HSE06 with spin-orbit coupling where it matters, over all directions gives InSiPS (#31) a mean electron effective mass of 0.39 electron masses.
HSE06 with spin-orbit coupling where it matters, over all directions gives MnSiB (#107) a mean electron effective mass of 0.65 electron masses.
r²SCAN, without spin-orbit coupling, over all directions gives Tl2Pd3PtSe6 (#166) a mean electron effective mass of 0.43 electron masses.
HSE06 with spin-orbit coupling where it matters, over all directions predicts that CuTeBr (P4122) (carriers: electrons) has a mean electron effective mass of 0.59 electron masses.
HSE06 with spin-orbit coupling where it matters gives TlPbF3 (#221) a mean electron effective mass of 0.92 electron masses.
HSE06 with spin-orbit coupling where it matters, over all directions predicts that RuBe3AlB (#160) has a mean electron effective mass of 0.27 electron masses.
HSE06 with spin-orbit coupling where it matters, over all directions gives ordered CuGaSe0.5S1.5 (#5) a mean electron effective mass of 0.19 electron masses.
HSE06 with spin-orbit coupling where it matters, over all directions predicts that ordered BaMg1.5Cd0.5As2 (#21) (carriers: both) has a mean electron effective mass of 0.43 electron masses.